DFT results

Cs2UI2Br4 (I4/mmm)
functional: HSE06
remark: doubtful: it includes the strain energy of another functional's geometry
energy of mixing from Cs2UBr6 and Cs2UI6 in the Fm-3m structure: -47.48 meV/atom